Computed values

When V3Al4 (space group Immm, #71) is calculated with PBEsol+DMFT, the maximum PM-phase persistent d-shell moment is 0.623 Bohr magnetons, the largest instantaneous d-shell magnetic moment is 2.036 Bohr magnetons and the quasiparticle mass enhancement is 1.476. When NbTeSe4 (space group C2/c, #15) is calculated with PBEsol+DMFT, the maximum PM-phase persistent d-shell moment is 0.444 Bohr magnetons, the largest instantaneous d-shell magnetic moment is 1.752 Bohr magnetons and the quasiparticle mass enhancement is 1.296. When Mg3Mn3Se4Te2 (space group P3m1, #156) (on the lattice of Mg3Zn3Se4Te2) is calculated with PBEsol+DMFT, the maximum PM-phase persistent d-shell moment is 4.806 Bohr magnetons and the largest instantaneous d-shell magnetic moment is 4.826 Bohr magnetons. We ran PBEsol+DMFT on Ni4TeS3 (space group Pm, #6) (on the lattice of Be4TeS3) and found that its maximum PM-phase persistent d-shell moment is 0.117 Bohr magnetons, its largest instantaneous d-shell magnetic moment is 1.092 Bohr magnetons and its quasiparticle mass enhancement is 1.323. When stannite Cu2MnSnS4 (space group I-42m, #121) (+1.5% biaxial strain in the (110) plane, other dimensions held) is calculated with PBEsol+DMFT, the maximum PM-phase persistent d-shell moment is 4.497 Bohr magnetons and the largest instantaneous d-shell magnetic moment is 4.542 Bohr magnetons. When Nb2RuNi (space group P4/mmm, #123) is calculated with PBEsol+DMFT, the maximum PM-phase persistent d-shell moment is 0.111 Bohr magnetons, the largest instantaneous d-shell magnetic moment is 1.734 Bohr magnetons and the quasiparticle mass enhancement is 1.210. We ran PBEsol+DMFT on Mn2OsSi (space group Pmmm, #47) (on the lattice of Mn2FeSi) and found that its maximum PM-phase persistent d-shell moment is 2.240 Bohr magnetons and its largest instantaneous d-shell magnetic moment is 2.688 Bohr magnetons. When Co2AgAl (space group P3m1, #156) (-1% uniaxial strain along [1-100]) is calculated with PBEsol+DMFT, the maximum PM-phase persistent d-shell moment is 1.281 Bohr magnetons, the largest instantaneous d-shell magnetic moment is 1.776 Bohr magnetons and the quasiparticle mass enhancement is 3.060. When TiSi3C4 (space group Pmm2, #25) is calculated with PBEsol+DMFT, the maximum PM-phase persistent d-shell moment is 0.000 Bohr magnetons and the largest instantaneous d-shell magnetic moment is 1.429 Bohr magnetons. When Fe5Si (space group Cmmm, #65) is calculated with PBEsol+DMFT, the maximum PM-phase persistent d-shell moment is 2.185 Bohr magnetons and the largest instantaneous d-shell magnetic moment is 2.530 Bohr magnetons. When TiCuAl2 (space group P4/mmm, #123) (on the lattice of ScCuAl2) is calculated with PBEsol+DMFT, the maximum PM-phase persistent d-shell moment is 0.212 Bohr magnetons, the largest instantaneous d-shell magnetic moment is 1.678 Bohr magnetons and the quasiparticle mass enhancement is 1.173. When Ti2SSe2Te (space group P3m1, #156) is calculated with PBEsol+DMFT, the maximum PM-phase persistent d-shell moment is 0.100 Bohr magnetons, the largest instantaneous d-shell magnetic moment is 1.528 Bohr magnetons and the quasiparticle mass enhancement is 1.133.